First-principles data

| crystal | space group | functional | partial DOS of Rh 4d states at EF per eV and Rh atom |
|---|---|---|---|
| Be7Rh5 | Immm, no. 71 | r²SCAN | 0.32 |